With GGA-PBEsol, we obtain for cubic CdO$_6$Pb$_2$Te (Fm$\bar{3}$m) (remark: doubtful) a harmonic average of the effective mass of holes over crystal directions of 1.664 m0.
Calculations on rhombohedral CdN$_2$Na$_4$ (R$\bar{3}$m) with r2SCAN meta-GGA (remark: doubtful) yield a harmonic average of the effective mass of holes over crystal directions of 2.477 m0.
With TASK, we obtain for rhombohedral B$_2$GeMgO$_6$ (R$\bar{3}$) a harmonic average of the effective mass of holes over crystal directions of 1.475 m0.
Calculations on rhombohedral BeCd$_2$HgS$_4$ (R3m) with DFT-LDA yield a harmonic average of the effective mass of holes over crystal directions of 0.277 m0.
With GAM, we obtain for CdZn4SSe4 (R3m) a harmonic average of the effective mass of holes over crystal directions of 0.358 m0.
With r2SCAN meta-GGA, we obtain for trigonal As$_3$B$_3$GaSb (P3m1) (remark: doubtful: the gap is so narrow that the bands may be inverted) a harmonic average of the effective mass of holes over crystal directions of 0.240 m0.
With AM05, we obtain for RbBrF (I4/mmm) a harmonic average of the effective mass of holes over crystal directions of 2.301 m0.
Calculations on monoclinic ordered BeSn$_{0.5}$Ge$_{0.5}$PAs (C2) with GGA-PBEsol yield a harmonic average of the effective mass of holes over crystal directions of 0.190 m0, a polycrystalline shear modulus in the Voigt-Reuss-Hill approximation of 51.71 GPa, an E$_{Hill}$ of 126.7 GPa, a maximum zone-centre phonon frequency ω$_{max}$ of the modelled cell of 585.0 1/cm, a formation energy referenced to the I212121 phases of BeSnPAs and BeGePAs of 9.982 meV per atom and a Poisson's ratio (Hill) of 0.225.